Simulation summary

Q: What does PET-OMat-S (machine-learned potential) give for Mn2Fe4Co [R3m]?
A: The incompressibility is 62 GPa.

Q: What does BEEF-vdW give for a substitutional Pd impurity at the Cu site in hexagonal ytterbium copper antimonide (YbCuSb) [P6<sub>3</sub>/mmc, hexagonal] (on 1 of 8 sublattice sites) (remark: doubtful: it includes the strain energy of another functional's geometry)?
A: The substitutional energy is -0.6 eV.

Task: estimate the PBEsol result for monoclinic In-Ga-Al compound InGa<sub>4</sub>Al(100) surface [C2/m, monoclinic] (film thickness 6.8 Å).
Answer: DOS within ~0.2 eV of E<sub>F</sub> 0.397 states/eV per atom

Q: What does PBEsol give for a substitutional Ir impurity at the Co site (site 5 of 7) in orthorhombic Co-Pd-Ni compound Co<sub>7</sub>Pd<sub>4</sub>Ni<sub>5</sub> [Pmm2, orthorhombic] (with 14.3% iridium)?
A: The DOS within ~0.4 eV of E<sub>F</sub> is 1.217 states/eV per atom, the spin polarization around the Fermi energy is -58.83 %, the total magnetic moment per cell is 15.74 μB and the maximum atom-resolved spin moment is 1.872 μB.

Task: estimate the r²SCAN+rVV10 result for rhombohedral Nb-Co-Zn compound Nb<sub>2</sub>Co<sub>3</sub>Zn<sub>2</sub>(0001) surface [R-3m, rhombohedral] (film thickness 12.6 Å) (remark: doubtful: it includes the strain energy of another functional's geometry).
Answer: specific surface energy 1.5 J/m2

Q: What does PBEsol give for trigonal Mg-Zr-Pd compound MgZrPd [P31m, trigonal] (remark: doubtful: the average over energy may be far from the value at the Fermi level itself, and can even change the other way)?
A: The DOS within ~0.4 eV of E<sub>F</sub> is 0.856 states/eV per atom.

Task: estimate the PBEsol result for orthorhombic BaH<sub>4</sub>O<sub>3</sub> [Pmc2<sub>1</sub>, orthorhombic].
Answer: calculated widest band gap in the vicinity of the Fermi level 4.319 eV and calculated energy gap between occupied and unoccupied states 4.319 eV

Task: estimate the r²SCAN+rVV10 result for tetragonal rubidium magnesium manganese fluoride (Rb<sub>2</sub>MgMnF<sub>6</sub>) [P4/mmm, tetragonal] (remark: not the ground state).
Answer: calculated widest band gap in the vicinity of the Fermi level 3.303 eV and calculated energy gap between occupied and unoccupied states 3.303 eV